First-principles data

orthorhombic RbRa2BiO5 (Immm)
functional: r²SCAN
2p orbital population per O atom (occupied states): 5.2
centre of gravity of the occupied O 2p states with respect to the top of the valence band: -1.22 eV

Y4SiSbTe2 (P2/m)
functional: r²SCAN+rVV10
volume per atom: 28.3 Å3/atom

triclinic CsRb2CdF6 (P-1)
functional: r²SCAN
heat of formation: -2.50 eV per atom

Cs2CuVS4 (Fddd)
functional: r²SCAN+rVV10
C11: 81.1 GPa
C12: 19.4 GPa
C13: 8.9 GPa
C22: 30.9 GPa
C23: 14.7 GPa
C33: 29.7 GPa

tetragonal SrAuZnGe2 (I-4m2)
functional: r²SCAN
electronic DOS at the Fermi energy: 0.23 per eV per atom

cubic Eu2ZnGa (Fm-3m)
functional: r²SCAN
CIELAB lightness L*: 77
a*: 1
b*: -6
chroma in the CIE L*a*b* colour space: 6

tetragonal Ba2TaNb4O9 (P4/mmm)
functional: r²SCAN
5p orbital population per Ba atom (occupied states): 5.9
band center ε_5p − E_F of occupied Ba states: -14.03 eV
5d orbital population per Ta atom (occupied states): 2.6
band center ε_5d − E_F of occupied Ta states: -6.31 eV
4d orbital population per Nb atom (occupied states): 3.5
band center ε_4d − E_F of occupied Nb states: -3.65 eV

C17H15NO2S (P-1)
functional: r²SCAN + SOC
spin splitting ΔE_VB: 0.00 meV
valence-band spin-splitting coefficient α: 0.00 eV Å
spin splitting Δ_CB: 0.00 meV
linear spin-splitting coefficient of the conduction band: 0.00 eV Å